First-principles data

ordered TiMo₀.₅W₀.₅Ag₃Al₃ [Fmmm, no. 69], -2.4% strain applied along the [010] axis by LDA -> density of states within about 0.4 eV of the Fermi level 0.724 states/eV per atom
NbPt₃S₈ [P-3m1, no. 164], +2.4% equibiaxial strain in (0001) by r2SCAN+D3(BJ) -> strain normal to the (0001) plane -3.556 %
Cu₄Ge [P4/nbm, no. 125] by HSE06 -> volume 13.8 Å³ per atom
MgSnCl₆ [P312, no. 149] by r2SCAN -> calculated band gap 2.39 eV
MgCd2Hg2Se5 [I-4m2], +0.8% biaxial strain in the (001) plane by r2SCAN -> volume 28.8 Å³ per atom
Pd₅Bi [Cmme, no. 67], +0.75% strain applied along the [100] axis by HSE06 -> calculated band gap 0.00 eV
Co₂NiPd [P2₁/m, no. 11] by PBEsol -> mean distance from the Pd site to its 12 nearest neighbours 2.561 Å
W₃Cr₃C₂N₄ [P3m1, no. 156], in the Nb₃Cr₃C₂N₄ lattice by MS-B86bl -> density of states within about 0.4 eV of the Fermi level 0.484 states/eV per atom, spin polarisation near the Fermi level 27.50 %, largest spin moment on one atom 2.867 μB
TaRuCoAl [Pmmm, no. 47] by HSEsol -> magnetic moment 0.26 μB per atom
Ag₂Au₆InSb [C2, no. 5] by AM05 -> calculated band gap 0.00 eV
TiMoCN [P4/mmm, no. 123] by PBEsol -> elastic constant C13 128.0 GPa, elastic constant C33 748.6 GPa, elastic constant C44 158.4 GPa, Poisson's ratio (Hill average) 0.290, longitudinal speed of sound in a polycrystal 8.612 km/s, transverse speed of sound in a polycrystal 4.685 km/s
CsHBr₂ [I4/mcm, no. 140] by PBEsol (remark: without LO-TO splitting) -> highest zone-center phonon 1006 cm⁻¹
MgGeZn₄O₆ [P3, no. 143] by PBEsol -> electron effective mass 0.55 electron masses
Ta2Nb3Ag [Cmmm] by optB88-vdW -> density of states within about 0.2 eV of the Fermi level 1.052 states/eV per atom
Mn2Pd4InPb [R-3m] by PBEsol -> volume 16.2 Å³ per atom
Y3Au [Cmcm] by MACE-MPA-0 (machine-learned potential) -> formation energy -0.45 eV per atom
Ni₂In [P-3m1, no. 164] by WC -> density of states within about 0.2 eV of the Fermi level 0.675 states/eV per atom
TaMn2In [P4/mmm] by PET-OMat-S (machine-learned potential) -> volume 15.9 Å³ per atom
PbZnSSe [R3m, no. 160], in the HgZnSSe lattice by HSE06 -> mean distance to the nearest neighbour 2.469 Å, mean distance from the Pb site to its 4 nearest neighbours 2.739 Å
Co4Pt3Mn2 [C2/m], -3.6% biaxial strain in the (001) plane by PET-OMat-S (machine-learned potential) -> energy relative to the unstrained cell 17.58 meV/atom, mean in-plane stress, positive in tension -6.752 GPa
gamma′-Ni3Al [Pm-3m], +0.8% uniaxial strain along [111] by PET-OMat-S (machine-learned potential) -> energy relative to the unstrained cell 0.693 meV/atom, uniaxial stress, positive in tension 2.442 GPa
Ti₃Si₅Ge [C2, no. 5], -1.5% strain applied along the [100] axis by PBEsol -> density of states within about 0.2 eV of the Fermi level 0.418 states/eV per atom, energy relative to the unstrained cell 3.153 meV/atom, uniaxial stress, positive in tension -4.882 GPa
TiMoGe [Pnma, no. 62], +1% strain applied along the [010] axis by r2SCAN -> lattice constant a 6.762 Å, lattice constant b 3.432 Å, lattice constant c 8.205 Å, density 7.551 g/cm³, mean distance to the nearest neighbour 2.571 Å, shortest distance from Ge to its first shell of neighbours 2.532 Å
TaCo₃ [P6₃/mmc, no. 194] by PET-OMat-S (machine-learned potential) -> energy relative to the R-3m structure 1.10 meV/atom